Simulation summary

Within LDA+SOC, LaRu2Ga2 (space group I4/mmm) is found to have a computed Eg of 0.00 eV.
Within DD-r2SCANH, TiSi3C4 (space group Pmm2) (-0.5% biaxial strain in the (001) plane) is found to have a computed Eg of 2.22 eV.